{"formula": "Bi2OS2(001)/SrBi2Ta2O9(100)", "xc": "r²SCAN+rVV10 with HSE06 band edges", "VBO (film − the substrate) [eV]": 2.41, "CBO (film − the substrate) [eV]": -0.67}
{"formula": "GdNbO4(110)/CaPtO3(001)", "xc": "r²SCAN+rVV10 with HSE06 band edges", "remark": "4f levels left out", "VBO (film − the substrate) [eV]": -0.82, "CBO (film − the substrate) [eV]": 1.27}
{"formula": "GeS(100)/FeSe2(001)", "xc": "r²SCAN+rVV10 with HSE06 band edges", "VBO (film − the substrate) [eV]": 0.06, "CBO (film − the substrate) [eV]": 0.19}
{"formula": "InGaAs2(001) [zincblende (100)]/CuBr(100), coincidence cell 2", "xc": "HSE", "remark": "not checked against measurements", "VBO (film − the substrate) [eV]": -0.01}
{"formula": "WS2(0001)/trigonal GeO2(10-10)", "xc": "r²SCAN+rVV10 with HSE06 band edges", "VBO (film − the substrate) [eV]": 4.03, "CBO (film − the substrate) [eV]": 0.09}
{"formula": "LiAlGe(110)/SrMg2Bi2(0001)", "xc": "r²SCAN+rVV10 with HSE06 band edges", "remark": "this method missed its lab check", "VBO (film − the substrate) [eV]": -0.23}
{"formula": "GaSb(100)/PtAs2(100)", "xc": "r²SCAN+rVV10 with HSE06 band edges", "VBO (film − the substrate) [eV]": 0.09, "CBO (film − the substrate) [eV]": 0.06}
{"formula": "Bi2Te3(0001)/Bi2O2S(110)", "xc": "r²SCAN+rVV10 with HSE06 band edges", "VBO (film − the substrate) [eV]": -0.08, "CBO (film − the substrate) [eV]": -1.22}
{"formula": "CaPtO3(001)/RbTmO2(0001)", "xc": "r²SCAN+rVV10 with HSE06 band edges", "remark": "4f levels left out", "VBO (film − the substrate) [eV]": -0.08, "CBO (film − the substrate) [eV]": -2.10}
{"formula": "P63mc AlN(0001)A on Fm-3m ZrO2(111)", "xc": "r²SCAN+rVV10 with HSE06 band edges", "VBO (film − the substrate) [eV]": 0.88, "CBO (film − the substrate) [eV]": 1.53}
{"formula": "rhombohedral BaTiO3(11-20)/La2Si2O7(011)", "xc": "r²SCAN+rVV10 with HSE06 band edges", "VBO (film − the substrate) [eV]": -0.24, "CBO (film − the substrate) [eV]": -3.53}
{"formula": "TeO2(110)/SrCl2(110)", "xc": "r²SCAN+rVV10 with HSE06 band edges", "VBO (film − the substrate) [eV]": 0.51, "CBO (film − the substrate) [eV]": -2.01}
{"formula": "LaN(100)/PtAs2(100)", "xc": "r²SCAN+rVV10 with HSE06 band edges", "VBO (film − the substrate) [eV]": -0.56, "CBO (film − the substrate) [eV]": -0.59}
{"formula": "Fd-3m C(100) on R-3m KErS2(10-11)", "xc": "r²SCAN+rVV10 with HSE06 band edges", "remark": "4f levels left out", "VBO (film − the substrate) [eV]": 0.20, "CBO (film − the substrate) [eV]": 2.30}
{"formula": "RbHoS2(0001)/CrGeTe3(0001)", "xc": "r²SCAN+rVV10 with HSE06 band edges", "remark": "4f levels left out; this method missed its lab check", "VBO (film − the substrate) [eV]": 0.16, "CBO (film − the substrate) [eV]": 2.76}
{"formula": "cubic C(100)/MgSiAs2(001)", "xc": "r²SCAN+rVV10 with HSE06 band edges", "VBO (film − the substrate) [eV]": -1.20, "CBO (film − the substrate) [eV]": 2.35}
{"formula": "rhombohedral LaAlO3(10-14)/BiAlO3(11-20)", "xc": "r²SCAN+rVV10 with HSE06 band edges", "remark": "this method missed its lab check", "VBO (film − the substrate) [eV]": -0.28, "CBO (film − the substrate) [eV]": 1.46}
{"formula": "Bi2Sn2O7(110)/AlInAs2(100) [zincblende (110)]", "xc": "r²SCAN+rVV10 with HSE06 band edges", "VBO (film − the substrate) [eV]": -1.93, "CBO (film − the substrate) [eV]": 0.04}
{"formula": "4H SiC(0001)A/Ag2SeO4(001)", "xc": "r²SCAN+rVV10 with HSE06 band edges", "VBO (film − the substrate) [eV]": 0.45, "CBO (film − the substrate) [eV]": 1.56}
{"formula": "trigonal Si3N4(10-10)/ZnAs(010)", "xc": "r²SCAN+rVV10 with HSE06 band edges", "VBO (film − the substrate) [eV]": -2.06, "CBO (film − the substrate) [eV]": 3.17}
{"formula": "TeO2(101)/GaAsO4(0001)", "xc": "r²SCAN+rVV10 with HSE06 band edges", "VBO (film − the substrate) [eV]": 1.10, "CBO (film − the substrate) [eV]": -0.09}
{"formula": "MgGeAs2(001)/InAs(100)", "xc": "r²SCAN+rVV10", "remark": "not checked against measurements", "VBO (film − the substrate) [eV]": -0.22}
{"formula": "ZnSb(010)/InGaAs2(100) [zincblende (110)]", "xc": "r²SCAN+rVV10 with HSE06 band edges", "remark": "this method missed its lab check", "VBO (film − the substrate) [eV]": 0.32, "CBO (film − the substrate) [eV]": 0.33}
{"formula": "Cs2O(0001)/K3Bi(0001)", "xc": "r²SCAN+rVV10 with HSE06 band edges", "remark": "this method missed its lab check", "VBO (film − the substrate) [eV]": -0.51}
{"formula": "Pnnm OsP2(101) on F-43m GaSb(100)", "xc": "r²SCAN+rVV10 with HSE06 band edges", "VBO (film − the substrate) [eV]": -0.56, "CBO (film − the substrate) [eV]": 0.20}
{"formula": "MgAl2O4(100)/SrO(100)", "xc": "r²SCAN+rVV10 with HSE06 band edges", "VBO (film − the substrate) [eV]": -1.14, "CBO (film − the substrate) [eV]": 1.35}
{"formula": "CdSnAs2(100)/Ga2Te5(121)", "xc": "r²SCAN+rVV10 with HSE06 band edges", "remark": "this method missed its lab check", "VBO (film − the substrate) [eV]": 0.44}
{"formula": "Cd2GeAs4(001)/Te(10-10)", "xc": "r²SCAN+rVV10 with HSE06 band edges", "VBO (film − the substrate) [eV]": -0.10, "CBO (film − the substrate) [eV]": 0.27}
{"formula": "BiOF(001)/RbAlF4(001)", "xc": "r²SCAN+rVV10 with HSE06 band edges", "remark": "this method missed its lab check", "VBO (film − the substrate) [eV]": 0.07, "CBO (film − the substrate) [eV]": -5.51}
{"formula": "Bi2Te3(0001)/KMgF3(110)", "xc": "r²SCAN+rVV10 with HSE06 band edges", "VBO (film − the substrate) [eV]": 5.30, "CBO (film − the substrate) [eV]": -4.41}
{"formula": "BaZnOS(010)/Si3Ge(110) [diamond structure (100)]", "xc": "r²SCAN+rVV10 with HSE06 band edges", "VBO (film − the substrate) [eV]": -1.39, "CBO (film − the substrate) [eV]": 1.16}
{"formula": "MgF2(100)/cubic C(110)", "xc": "r²SCAN+rVV10 with HSE06 band edges", "VBO (film − the substrate) [eV]": -4.55, "CBO (film − the substrate) [eV]": -0.22}